Computed values

At the PBEsol level, Sr2Pd2Mn2SiGe3 in C2 shows an incompressibility of 81 GPa.
According to PET-OMAD-S (machine-learned potential), Ge3Sn6C in R3m has an incompressibility of 53 GPa.
At the LDA level, Tl2SBr6 in Fm-3m, no. 225 shows an incompressibility of 29 GPa.
At the PBEsol0 level, Cd2BN2Cl in C2/c, no. 15 shows an incompressibility of 68 GPa.
At the PET-OMat-S (machine-learned potential) level, Al2In3As4Sb in R3m, no. 160 shows an incompressibility of 50 GPa.
According to PET-OMat-S (machine-learned potential), L21 SnCo2Fe has an incompressibility of 155 GPa.
According to PBEsol, W2VB2 in P4/mbm, no. 127 has an incompressibility of 335 GPa.
According to PBEsol, Ta7Nb in P4/mmm, no. 123 has an incompressibility of 204 GPa.
At the PBEsol level, NbTiP2 in P-3m1, no. 164 shows an incompressibility of 167 GPa.
According to PET-OMat-S (machine-learned potential), Mo2WTaSi8 in Pmmm, no. 47 has an incompressibility of 199 GPa.
At the PBEsol level, Al5AgMoNb in Pmm2, no. 25 shows an incompressibility of 141 GPa.
According to LDA+SOC, Ta2LiNaS4 in P-3m1, no. 164 has an incompressibility of 95 GPa.